Calculated properties

We ran optB88-vdW//rev-vdW-DF2 on SiCl adsorbed on Ru(0001) precovered with 15.7 Si per nm² (1.02 nm² cell) (remark: the same calculation in rev-vdW-DF2 missed its lab check on clean surfaces; the layer is metastable) and found that its formation energy referenced to gas-phase SiH4, HCl and H2 is -1.61 eV and its ΔE_ads relative to the clean surface (positive = weaker adsorption) is 0.95 eV.
We ran RPBE on the Ni vacancy at the 1/2⟨110⟩ edge dislocation line in Ni in #225 (dislocation with b = 1/2⟨110⟩ lying along ⟨112⟩ in the (111) slip plane, defect–image distance 8.7 Å along the line) (remark: the same calculation in r2SCAN missed its lab check) and found that its segregation energy to the dislocation, sign chosen so that positive means attraction is 0.41 eV.